According to GLLB-SC, tsumoite (BiTe) has a calculated E_LUMO − E_HOMO of 0.172 eV.

According to LDA, La substituting for Sr in SrSi2 [P4132] (1 in 16) has a calculated E_LUMO − E_HOMO of 0.000 eV.

According to PBEsol, a neutral P-on-As antisite defect (P_As) in In4N2PAs [I-42m] (32-atom cell) has a calculated E_LUMO − E_HOMO of 0.000 eV.

According to PBE, a Sn-on-As substitution (Sn_As) (next to 1 Al and 3 Tl) in AlTlPAs [P3m1] (25% Sn) has a calculated E_LUMO − E_HOMO of 0.000 eV.

According to r2SCAN, Hg8S5Se3 [P3m1] has a calculated E_LUMO − E_HOMO of 0.000 eV.

According to RPBE+D3, a Br-on-S substitution (Br_S) (site 2 of 3) in Sr2Na2CS [P-6] (1 in 6) (remark: doubtful: the moment doesn't fit the electron count, so bands are partly filled on this k-mesh) has a calculated E_LUMO − E_HOMO of 0.000 eV.

According to PBE+D3(BJ), an I-on-Se substitution (I_Se) in tetradymite-type Sb2SeTe2 (25% I) has a calculated E_LUMO − E_HOMO of 0.000 eV.

According to PBE, a neutral vacancy on the P sublattice (V_P) (site 3 of 3) in Sn2PbZn3P6 [P-4m2] (24-atom cell) has a calculated E_LUMO − E_HOMO of 0.000 eV.

According to HSEsol, Sb substituting for Cd in CdZnS2 [P3m1] (25% Sb) has a calculated E_LUMO − E_HOMO of 0.000 eV.

According to r2SCAN, a neutral vacancy on the P sublattice (V_P) (site 5 of 6) in AlBP2 [P3m1] (48-atom cell) has a calculated E_LUMO − E_HOMO of 0.000 eV.

According to RPBE, an Ag-on-Cu substitution (Ag_Cu) in chalcopyrite InCuS2 [I-42d] (1 in 8) has a calculated E_LUMO − E_HOMO of 0.073 eV.

According to PW91, a Ga-on-Ge substitution (Ga_Ge) (3-fold site) in SnGe2SeTe2 [P3m1] (1 in 8) has a calculated E_LUMO − E_HOMO of 0.000 eV.

According to LDA, a neutral Li interstitial defect (Li_i) in rock-salt YN [Fm-3m] (32-atom cell) has a calculated E_LUMO − E_HOMO of 0.000 eV.

According to LAK, a neutral vacancy on the Si sublattice (V_Si) (site 6 of 6) in NiTi7Si8 [Cm] (32-atom cell) has a calculated E_LUMO − E_HOMO of 0.000 eV.

At the PBE level, a Te-on-Bi substitution (Te_Bi) (next to 1 Al and 3 In) in InAlPBi [Pm] (1 in 8) shows a calculated E_LUMO − E_HOMO of 0.000 eV.

According to LDA, an Ag-on-Na substitution (Ag_Na) in Mo3NaS3 [P63/m] (1 in 4) has a calculated E_LUMO − E_HOMO of 0.000 eV.

At the LDA level, an In-on-Cd substitution (In_Cd) in Cd2Pb3Te5 [C2/m] (16.7% In) shows a calculated E_LUMO − E_HOMO of 0.000 eV.

According to PBE+D3(BJ), GaIn3Te2Se2 [P3m1] has a calculated E_LUMO − E_HOMO of 0.080 eV.

According to r2SCAN, Mg substituting for In (site 2 of 2) in In2Ga3Sb5 [Cm] (1 in 6) has a calculated E_LUMO − E_HOMO of 0.000 eV.

At the RPBE level, a Sb-on-S substitution (Sb_S) (next to 3 Cr and 1 Cu) in Cr4AlCuS8 [I-4m2] (1 in 16) shows a calculated E_LUMO − E_HOMO of 0.068 eV.

According to vdW-DF-cx, a Zn-on-Cu substitution (Zn_Cu) in SnCdCu2O4 [C2/m] (25% Zn) has a calculated E_LUMO − E_HOMO of 0.000 eV.

At the PBEsol level, a Pb-on-As substitution (Pb_As) in FeAs2 [Pnnm] (1 in 16) shows a calculated E_LUMO − E_HOMO of 0.000 eV.

According to PBE+D3(BJ), a neutral Sn-on-S antisite defect (Sn_S) in Sn2SSe3 [P3m1] (24-atom cell) has a calculated E_LUMO − E_HOMO of 0.000 eV.

According to HSE06, a Cd-on-In substitution (Cd_In) in a sheet of GaInO2 (25% Cd) has a calculated E_LUMO − E_HOMO of 0.000 eV.

At the PBE+D3(BJ) level, MoWS2Te2 [Pmn21] shows a calculated E_LUMO − E_HOMO of 0.030 eV.

According to PBE, ReIrLi2O6 [R3] has a calculated E_LUMO − E_HOMO of 0.144 eV.

At the HSE06 level, a neutral As-on-In antisite (site 5 of 5) in In5GaPAs5 [P3m1] (36-atom cell) shows a calculated E_LUMO − E_HOMO of 0.000 eV.

At the PBE level, a neutral Cu interstitial defect (Cu_i) in Sn2GeSi5 [Pm] (32-atom cell) shows a calculated E_LUMO − E_HOMO of 0.000 eV.

According to HSE06@PBE, Sb substituting for Ge (site 2 of 2) in Ge3SiO8 [C2] (1 in 6) has a calculated E_LUMO − E_HOMO of 1.621 eV, a total magnetic moment per cell of 1 μB and a largest local spin magnetic moment μ_spin of 0.187 μB.

According to rVV10, a Bi-on-Se substitution (Bi_Se) (site 1 of 2) in Mo2S2SeTe [P3m1] (1 in 6) has a calculated E_LUMO − E_HOMO of 0.000 eV.

At the HSE06@PBE level, a La-on-Zr substitution (La_Zr) (site 1 of 2) in ZrSiC2 [P3m1] (1 in 8) shows a calculated E_LUMO − E_HOMO of 0.619 eV, a total magnetic moment per cell of 1 μB and a largest local spin magnetic moment μ_spin of 0.178 μB.

At the HSEsol level, a vanadium-on-Hf substitution (site 2 of 2) in ZrHf3O8 [Amm2] (1 in 6) shows a calculated E_LUMO − E_HOMO of 2.672 eV, a total magnetic moment per cell of 1 μB and a largest local spin magnetic moment μ_spin of 0.976 μB.